Computed values

GGA-PBE run on Heusler AlNi2Ti, neutral antisite aluminum on the nickel sublattice, 32-atom supercell, elemental reference states finished: defect formation energy = 0.87 eV
r²SCAN run on Bi2Te3 [R-3m], sheet, 1 layer finished: electron affinity = 4.20 eV [measured: Bi2Te3 (R-3m): electron affinity 5.2 eV]